Relaxed structures from a DFT study of an Al vacancy near the interface of SiO2 on the polar faces of Al0.25Ga0.75N

They can include metastable forms and reference structures, such as a clean host or a free molecule. Learned potentials proposed many of the starting structures, and made any amorphous part.

A periodic cell (Al19Ga59H6N75O73Si33, charge -3), relaxed in HSE06:
265
Lattice="11.4786 0 0 -0.4415 11.4701 0 0.8757 -0.6175 24.9292" pbc="T T T"
N 8.48 7.18 0.507
N 2.274 8.846 0.478
N 3.088 5.667 0.644
N 5.468 8.198 0.611
N 4.576 11.081 0.583
N 9.406 4.158 0.683
N 6.332 4.765 0.693
N 0.13 6.452 0.717
N 1.849 0.402 0.894
N 7.204 1.85 0.908
N 1.009 3.364 0.889
N 10.739 9.565 0.869
N 7.795 10.321 0.864
N 10.35 1.136 0.963
N 4.109 2.691 0.987
Ga 7.956 5.397 1.235
Ga 10.26 7.699 1.217
Ga 4.092 9.283 1.214
Ga 6.763 0.048 1.327
Ga 3.728 0.859 1.302
Ga 11.145 4.695 1.322
Ga 1.944 6.995 1.256
Ga 7.16 8.493 1.3
Al 1.039 10.049 1.297
Ga 8.969 2.409 1.391
Ga 2.801 4.023 1.413
Al 9.468 10.856 1.446
Al 0.571 1.651 1.478
Ga 5.893 3.199 1.497
N 10.243 7.716 3.222
N 4.072 9.233 3.243
N 1.074 9.977 3.227
N 6.743 0.073 3.308
N 3.697 0.853 3.302
N 0.599 1.635 3.348
N 11.142 4.686 3.293
N 8.013 5.442 3.252
N 1.935 7.009 3.277
N 7.137 8.485 3.268
N 9.419 10.792 3.327
N 8.944 2.405 3.357
N 5.883 3.192 3.435
N 2.776 3.992 3.377
N 4.975 6.217 3.646
Ga 0.144 6.479 3.844
Al 5.388 7.956 3.834
Ga 10.751 9.488 3.841
Ga 1.929 0.323 3.862
Ga 10.288 1.127 3.903
Ga 7.171 1.867 3.938
Ga 4.096 2.668 3.92
Ga 1.013 3.445 3.921
Ga 9.357 4.216 3.899
Al 6.27 4.988 3.891
Al 3.257 5.751 3.892
Ga 8.467 7.21 3.864
Al 2.366 8.739 3.869
Ga 7.623 10.257 3.887
Ga 4.542 11.009 3.896
N 1.903 0.334 5.834
N 6.334 4.926 5.844
N 8.482 7.237 5.844
N 5.396 8.075 5.805
N 2.368 8.73 5.826
N 10.734 9.505 5.81
N 10.279 1.111 5.856
N 7.161 1.824 5.901
N 4.08 2.645 5.894
N 0.959 3.437 5.875
N 9.417 4.207 5.871
N 3.146 5.735 5.853
N 0.143 6.448 5.856
N 7.591 10.306 5.868
N 4.558 11.013 5.892
Ga 4.98 6.239 6.303
Al 6.732 0.079 6.449
Ga 3.671 0.845 6.446
Ga 0.572 1.626 6.422
Ga 8.941 2.399 6.42
Ga 2.744 3.95 6.436
Al 11.15 4.69 6.424
Al 1.882 6.971 6.411
Ga 10.256 7.726 6.412
Al 4.112 9.255 6.426
Ga 1.019 10.017 6.409
Ga 9.387 10.782 6.399
Ga 5.869 3.175 6.464
Ga 8.051 5.451 6.495
Ga 7.141 8.504 6.469
N 11.145 4.658 8.326
N 1.886 6.957 8.345
N 6.72 0.101 8.361
N 3.632 0.876 8.438
N 0.594 1.585 8.383
N 8.935 2.385 8.358
N 5.828 3.212 8.447
N 2.775 3.903 8.395
N 10.223 7.749 8.376
N 4.137 9.223 8.355
N 1.009 10.077 8.404
N 9.381 10.772 8.352
N 8.006 5.433 8.469
N 5.033 6.235 8.462
N 7.103 8.475 8.456
Al 1.89 0.368 8.94
Ga 10.26 1.103 8.921
Al 4.086 2.674 8.922
Ga 0.068 6.454 8.899
Ga 2.35 8.757 8.869
Ga 7.169 1.902 8.992
Ga 0.998 3.391 8.999
Ga 9.376 4.16 8.993
Ga 3.269 5.676 8.976
Ga 10.693 9.517 8.978
Ga 7.606 10.274 8.962
Ga 4.533 11.017 8.976
Al 6.279 4.951 9.094
Ga 8.466 7.224 9.076
Al 5.388 7.979 9.098
N 10.253 1.113 10.838
N 4.054 2.692 10.787
N 11.589 6.484 10.832
N 2.308 8.7 10.834
N 1.894 0.367 10.9
N 7.226 1.9 10.946
N 9.401 4.099 10.919
N 7.63 10.289 10.89
N 0.96 3.306 10.957
N 3.174 5.714 11.001
N 8.491 7.227 11.029
N 10.714 9.553 10.985
N 4.486 10.993 10.987
N 6.285 4.922 11.089
Al 1.84 6.944 11.092
N 5.312 8.063 11.11
Ga 3.697 0.926 11.279
Ga 1.036 10.028 11.295
Ga 6.737 0.114 11.499
Al 0.495 1.546 11.492
Al 8.983 2.362 11.518
Ga 11.167 4.672 11.49
Ga 9.364 10.833 11.467
Ga 5.804 3.075 11.576
Ga 2.716 3.882 11.636
Ga 7.175 8.533 11.646
Ga 8.129 5.397 11.656
Ga 10.28 7.721 11.696
Al 3.918 9.294 11.671
Ga 4.946 6.214 11.771
O 11.705 0.974 13.119
O 5.236 2.129 13.098
O 9.299 2.145 13.216
H 2.772 3.764 13.162
O 11.387 5.156 13.225
H 10.515 7.87 13.209
O 2.937 9.508 13.183
O 6.908 -0.101 13.266
O 8.711 5.281 13.378
O 7.534 8.917 13.415
O 4.987 6.14 13.616
O 9.078 11.057 13.677
Si 10.297 1.094 13.903
Si 7.506 10.408 13.996
Si 10.104 5.251 14.177
Si 5.325 2.336 14.691
Si 3.131 9.253 14.787
O 6.449 3.509 14.9
Si 4.256 6.326 15.036
O 3.433 7.706 15.022
O 4.408 10.162 15.092
O 3.825 2.687 15.208
O 10.238 4.013 15.211
O 3.098 5.193 15.228
O 10.138 6.554 15.18
O 10.669 1.468 15.433
O 7.003 10.489 15.539
O 5.785 1.089 15.604
O 1.24 3.213 15.666
Si 2.772 3.732 15.835
O 1.879 9.563 15.789
Si 5.494 10.99 15.929
Si 11.146 2.943 15.973
O 7.867 5.554 15.994
Si 7.24 4.049 16.196
Si 9.039 6.664 16.341
O 5.229 6.407 16.368
O 8.692 8.252 16.567
O 10.934 9.686 16.689
O 8.277 2.96 16.781
Si 1 9.415 17.158
O 3.035 3.822 17.403
O 6.112 4.183 17.353
Si 9.497 9.397 17.407
O 5.124 10.659 17.451
O 10.754 3.028 17.553
O 8.6 10.722 17.706
Si 5.722 5.697 17.766
O 9.592 6.196 17.786
O 1.1 7.967 17.928
Si 9.219 2.941 18.111
O 1.493 10.57 18.2
O 7.043 6.26 18.567
Si 3.194 4.631 18.774
O 4.478 5.628 18.775
O 9.052 1.573 18.926
O 9.911 8.907 18.89
Si 5.482 -0.393 19.01
O 1.905 5.587 18.953
Si 8.567 5.775 18.976
Si 8.551 0.051 19.06
O 4.546 0.925 19.146
O 8.749 4.161 19.077
O 6.986 0.05 19.34
Si 1.449 7.102 19.292
Si 1.747 -0.351 19.731
O 3.427 3.445 19.819
O 4.533 9.763 19.826
O 2.139 1.202 19.921
O 2.691 7.864 19.972
Si 3.619 1.871 20.111
O 11.252 10.879 20.132
Si 10.039 9.832 20.227
O 9.031 6.499 20.321
O 11.671 6.89 20.305
O 8.743 10.769 20.34
Si 3.336 9.136 20.744
O 2.207 10.295 20.771
Si 10.295 7.12 21.135
O 10.191 8.722 21.353
O 4.326 1.884 21.537
O 5.749 -0.254 22.127
O 3.636 8.668 22.253
O 10.148 6.469 22.616
Si 5.24 1.166 22.654
O 6.173 8.595 22.977
O 2.808 4.796 23.135
O 5.371 4.26 23.201
O 8.821 4.145 23.3
O 11.521 4.268 23.301
O 1.555 7.327 23.27
O 10.209 1.937 23.377
O 6.42 1.967 23.38
O 7.403 6.277 23.414
O 1.528 0.848 23.512
Ga 6.002 10.286 23.516
O 4.661 6.674 23.601
O 8.788 8.332 23.551
Si 2.723 8.358 23.596
O 10.316 10.377 23.634
O 7.734 10.865 23.587
Ga 1.265 5.548 23.698
Si 8.948 6.737 23.707
O 2.034 9.858 23.679
O 4.094 0.674 23.765
Si 10.212 3.49 23.794
Ga 7.023 3.793 23.785
Ga 11.26 0.612 23.921
Si 4.207 5.109 23.87
Si 6.154 7.283 23.876
Si 8.859 9.845 24.033
Si 2.702 -0.065 24.067
H 8.011 1.258 24.816
H 1.924 2.728 24.797
H 11.568 9.048 24.779
H 5.104 2.14 24.908

A periodic cell (Al19Ga59H6N75O73Si33, charge +4, net moment 1 μB), relaxed in HSE06:
265
Lattice="11.4786 0 0 -0.4415 11.4701 0 0.8757 -0.6175 24.9292" pbc="T T T"
N 2.309 8.839 0.38
O 2.832 5.512 0.457
N 8.531 7.299 0.542
N 5.615 8.451 0.526
N 4.606 11.133 0.524
N 9.357 4.227 0.625
N 0.043 6.519 0.619
N 1.889 0.464 0.818
N 7.159 2.087 0.802
N 0.949 3.391 0.795
N 10.76 9.659 0.818
N 7.814 10.488 0.827
N 10.349 1.202 0.876
N 4.105 2.761 0.874
N 5.384 5.44 1.148
Ga 1.826 7.094 1.162
Ga 4.065 9.392 1.213
Ga 6.758 0.19 1.312
Ga 3.738 0.886 1.296
Ga 11.159 4.743 1.301
Ga 10.33 7.857 1.329
Al 1.07 10.122 1.253
Al 0.562 1.662 1.444
Ga 8.991 2.444 1.393
Ga 2.664 3.867 1.44
Ga 8.324 5.602 1.389
Ga 7.317 8.704 1.376
Ga 5.813 3.265 1.509
Al 9.502 10.955 1.454
N 4.915 6.283 1.98
N 1.98 7.041 3.137
N 3.739 0.915 3.245
N 11.184 4.743 3.23
N 8.07 5.511 3.241
N 10.29 7.787 3.24
N 4.117 9.271 3.179
N 1.121 10.027 3.156
N 6.779 0.15 3.252
N 0.638 1.687 3.29
N 8.982 2.458 3.314
N 2.819 4.047 3.312
N 5.13 6.231 3.28
N 7.186 8.553 3.27
N 9.464 10.853 3.304
N 5.922 3.257 3.373
Ga 1.964 0.372 3.883
Al 3.161 5.781 3.927
Ga 0.168 6.524 3.893
Al 5.452 8.141 3.912
Al 2.39 8.801 3.861
Ga 10.811 9.581 3.901
Ga 7.681 10.37 3.949
Ga 4.583 11.09 3.924
Ga 10.341 1.175 3.951
Ga 7.23 1.907 3.975
Ga 4.129 2.692 3.972
Ga 1.021 3.466 3.959
Ga 9.447 4.224 3.959
Al 6.424 4.939 3.99
Ga 8.536 7.316 3.968
N 1.957 0.384 5.802
N 6.356 5.013 5.823
N 3.256 5.802 5.774
N 0.211 6.493 5.827
N 5.435 8.068 5.769
N 2.42 8.773 5.766
N 10.797 9.562 5.814
N 10.336 1.163 5.856
N 7.207 1.886 5.883
N 4.133 2.697 5.871
N 1.014 3.49 5.859
N 9.465 4.259 5.865
N 8.545 7.293 5.869
N 7.64 10.362 5.87
N 4.614 11.052 5.858
Al 1.947 7.032 6.439
Al 6.778 0.133 6.508
Ga 3.711 0.88 6.501
Ga 0.637 1.66 6.499
Ga 8.999 2.435 6.489
Ga 5.915 3.22 6.529
Ga 2.796 3.997 6.483
Al 11.209 4.74 6.483
Ga 5.034 6.291 6.532
Ga 10.336 7.796 6.499
Ga 7.196 8.563 6.539
Al 4.151 9.299 6.465
Ga 1.08 10.078 6.479
Ga 9.454 10.831 6.482
Ga 8.112 5.508 6.565
N 11.205 4.706 8.343
N 1.952 6.996 8.309
N 6.777 0.146 8.38
N 3.693 0.924 8.426
N 0.674 1.614 8.416
N 8.997 2.421 8.383
N 5.886 3.263 8.447
N 2.831 3.96 8.389
N 10.308 7.807 8.417
N 4.197 9.269 8.353
N 1.093 10.132 8.417
N 9.464 10.803 8.39
N 8.06 5.478 8.48
N 5.08 6.281 8.487
N 7.156 8.519 8.468
Ga 2.401 8.792 8.938
Ga 10.333 1.135 9.003
Al 4.134 2.712 8.965
Ga 0.148 6.498 8.978
Ga 7.683 10.325 9.029
Al 1.982 0.405 9.08
Ga 7.23 1.942 9.055
Ga 1.05 3.425 9.066
Ga 9.442 4.199 9.054
Ga 3.292 5.726 9.06
Ga 8.543 7.276 9.135
Ga 10.806 9.578 9.116
Ga 4.578 11.078 9.052
Al 6.342 4.987 9.164
Al 5.44 8.046 9.171
N 4.106 2.76 10.785
N 2.38 8.714 10.85
N 10.323 1.145 10.887
N 9.454 4.134 10.947
N 0.183 6.514 10.888
N 7.72 10.322 10.926
N 2.023 0.419 11.013
N 7.273 1.943 10.985
N 1.01 3.34 10.993
N 3.224 5.757 11.021
N 4.547 11.051 11.017
N 6.335 4.961 11.103
N 8.561 7.267 11.055
N 5.363 8.104 11.14
N 10.855 9.61 11.094
Al 1.899 6.987 11.23
Ga 6.813 0.136 11.532
Ga 3.834 1.04 11.548
Al 0.573 1.564 11.578
Al 9.045 2.395 11.574
Ga 5.838 3.111 11.593
Ga 11.215 4.699 11.56
Ga 1.207 10.081 11.614
Ga 9.457 10.86 11.585
Ga 2.769 3.923 11.662
Ga 8.18 5.435 11.694
Ga 7.24 8.566 11.685
Al 3.962 9.359 11.663
Ga 4.997 6.242 11.823
Ga 10.353 7.769 11.772
O 5.071 1.974 13.02
O 2.667 9.721 13.105
O 11.732 0.952 13.179
H 2.824 3.817 13.181
O 6.945 -0.074 13.293
O 9.336 2.144 13.255
O 11.376 5.161 13.294
H 10.561 7.87 13.291
O 8.69 5.266 13.406
O 7.564 8.921 13.441
O 5.007 6.045 13.638
O 9.103 11.049 13.693
Si 10.318 1.089 13.959
Si 7.523 10.41 14.024
Si 10.073 5.23 14.228
Si 5.184 2.243 14.644
O 3.283 7.67 14.638
Si 2.992 9.245 14.681
O 6.355 3.381 14.807
O 4.377 10.021 14.897
Si 4.154 6.333 14.976
O 3.699 2.67 15.112
O 10.14 3.978 15.244
O 3.011 5.2 15.223
O 10.075 6.521 15.241
O 5.592 0.982 15.547
O 10.632 1.437 15.499
O 6.945 10.464 15.54
O 1.138 3.23 15.687
Si 2.677 3.721 15.787
O 1.833 9.487 15.787
Si 5.391 10.885 15.809
Si 11.059 2.932 16.024
O 7.74 5.518 15.963
Si 7.101 4.008 16.111
Si 8.921 6.601 16.347
O 5.046 6.525 16.363
O 8.56 8.182 16.587
O 10.845 9.566 16.66
O 8.115 2.941 16.781
Si 0.905 9.297 17.112
O 5.92 4.212 17.206
O 4.953 10.507 17.308
O 2.989 3.75 17.354
Si 9.407 9.313 17.38
O 10.61 3.015 17.595
Si 5.581 5.714 17.696
O 8.556 10.663 17.688
O 9.442 6.13 17.823
O 1.018 7.836 17.863
Si 9.064 2.895 18.097
O 1.375 10.402 18.217
O 6.899 6.198 18.591
Si 3.11 4.569 18.705
O 4.365 5.592 18.753
Si 4.916 10.964 18.836
O 8.88 1.526 18.919
O 9.82 8.827 18.89
Si 8.426 -0.01 18.991
O 4.417 0.817 19.009
O 1.796 5.477 18.962
Si 8.409 5.686 18.976
O 8.568 4.077 19.13
O 6.848 -0.069 19.232
Si 1.376 7.007 19.215
Si 1.631 -0.472 19.706
O 4.434 9.666 19.709
O 1.973 1.104 19.792
O 3.328 3.369 19.764
Si 3.444 1.772 19.89
O 2.576 7.775 19.968
Si 9.896 9.786 20.194
O 11.168 10.758 20.227
O 11.606 6.848 20.298
O 8.611 10.733 20.314
O 8.932 6.327 20.411
Si 3.263 9.065 20.639
O 2.157 10.243 20.778
Si 10.207 7.103 21
O 9.976 8.651 21.349
O 4.076 1.716 21.384
O 5.506 -0.545 22.02
O 3.639 8.551 22.181
Si 5.085 0.953 22.309
O 6.514 1.693 22.573
O 10.284 6.536 22.712
Ga 7.174 3.272 22.883
O 6.157 8.6 22.917
O 1.637 7.255 23.18
O 8.726 3.995 23.321
O 11.517 4.231 23.254
O 10.194 1.903 23.365
O 7.569 6.275 23.443
Ga 5.974 10.32 23.433
O 1.588 0.923 23.465
Si 2.701 8.406 23.478
O 10.318 10.408 23.539
O 8.121 -0.517 23.566
Ga 0.581 5.902 23.61
O 8.717 8.427 23.607
O 2.047 9.895 23.631
O 4.172 0.723 23.698
Si 10.204 3.436 23.746
O 5.658 3.879 23.654
Si 9.049 6.887 23.743
Ga 11.334 0.61 23.821
Si 6.357 7.327 23.768
O 5.031 6.404 23.863
Si 2.757 -0.015 23.987
Si 8.856 9.979 23.986
Si 5.154 5.006 24.617
H 8.049 1.366 24.714
H 1.87 2.716 24.704
H 11.55 9.134 24.73
H 4.987 2.144 24.788
